Calculated properties

HfVCAs (space group P6_3mc, No. 186)
functional: r2SCAN
EFG tensor eigenvalue Vzz for Hf: 6.04 ×10²¹ V/m²
EFG asymmetry (Hf): 0.00
Hf quadrupolar coupling magnitude: 492 MHz
highest nuclear quadrupole resonance frequency of hafnium: 105 MHz
EFG tensor eigenvalue Vzz for V: -1.71 ×10²¹ V/m²
EFG asymmetry (V): 0.00

strontium zinc silicide Sr2Zn2Si (space group C2/m, No. 12)
functional: r2SCAN
unscreened Drude plasma energy: 2.28 eV
unscreened plasma energy (minimum over polarisation directions): 1.75 eV
energy of the lowest-lying plasmon: 11.03 eV
plasmonic quality factor −ε1/ε2 at 633 nm: 0.02
solar absorptance at zero transmittance: 51 %
visible transmittance T_vis at a film thickness of 10 nm: 35 %

yttrium cobalt indium germanide Y2Co4InGe3 (space group P-4m2, No. 115)
functional: r2SCAN
distance between the nearest cobalt and germanium atoms: 2.34 Å
distance between the nearest cobalt and indium atoms: 2.55 Å
distance between the nearest yttrium and cobalt atoms: 3.05 Å

CaRhIrO6 (space group P-31c), 193Ir Mössbauer spectrum
functional: r2SCAN
Ir isomer shift relative to Ir metal: 0.58 mm/s